Computed values

Formula, Space group, System, measured, Functional, Remark, Result
4H-Ag, P63/mmc, -, -, PBE+D3(BJ), doubtful: it includes the strain energy of another functional's geometry, energy relative to bcc -29.95 meV per atom
ordered Mg0.5Cd0.5Te, No. 115, -2.4% uniaxial deformation along [001], -, PBE, -, calculated min. direct gap 1.509 eV
AgInBi2, No. 187, -, -, AM05, doubtful, DOS near EF (about ±0.2 eV) 0.561 states/eV per atom
Pt5InP, No. 123, +1% (110) biaxial strain, -, WC, -, DOS near EF (about ±0.2 eV) 0.210 states/eV per atom
LiZnPTe4, No. 82, -, -, PET-MAD-S 1.6 (machine-learned potential), -, lowest Γ-point phonon frequency excluding acoustic modes (imaginary reported as negative) 36.00 cm-1
TaMoN2, No. 123, constrained to the TaNbN2 lattice, -, PBEsol, -, net spin moment 0.00 Bohr magnetons per atom
zinc germanium nitride, No. 160, -0.8% (0001) biaxial strain, "ZnGeN2 (Pna21): band gap = 3.4 eV (vapor-liquid-solid grown, photoluminescence)", PBEsol0, -, calculated min. direct gap 1.244 eV
Ba2TiNbO6, No. 123, constrained to the Sr2TiNbO6 lattice, -, SCAN, -, calculated bandgap energy 0.00 eV
Al3P2As, No. 156, -3.6% (0001) biaxial strain, -, PW91, -, calculated min. direct gap 2.265 eV
Sr2MgB2O6, No. 12, -, -, PBEsol, -, heat of formation -2.88 eV atom⁻¹
ordered SrHf0.5Zr0.5O3, No. 123, at p = 6 GPa, -, PBEsol, -, calculated min. direct gap 3.661 eV
GdNi5, No. 191, "uniaxial [11-20] strain of +3%, laterally clamped", -, MACE-MPA-0 (machine-learned potential), -, "elastic strain energy 8.546 meV per atom; uniaxial stress (+ tensile, − compressive) 6.348 GPa"